First-principles data

the V2Au3 (110) surface (No. 129) (7.0 Å film) was studied in PBEsol (remark: not the ground state; doubtful), where its mean distance to the nearest neighbour equals 2.634 Å, its distance between the film's outermost nuclei equals 4.867 Å and its shortest distance between two atoms equals 2.422 Å.